Computed values

With HSE06 hybrid DFT, we obtain for N on B's site next to a vacancy of B in h-BN (P63/mmc) (at the measured lattice, charge 0, spin 1/2, about Cs symmetry, nucleus: B with 3 N at 1.40 to 1.46 Å, 2.84 Å from the atom with the most spin) (remark: in a test radical the isotropic part was over 25% off the all-electron value) a smallest-magnitude principal value of the ¹¹B hyperfine tensor of -3.88 MHz, a principal ¹¹B hyperfine coupling constant with the second-largest absolute value of -10.2 MHz, a largest-magnitude principal value of A(¹¹B) of -13.5 MHz and a core-polarization correction to the ¹¹B Fermi-contact hyperfine coupling of 1.43 MHz.